Formula, expt., Functional, Calculated direct band gap [eV]
LiNbO3-type MgSiO₃, "MgSiO3 (enstatite, Pbca): band gap 8.8 eV (300 K, normal-incidence specular reflectance)", r²SCANh, 7.483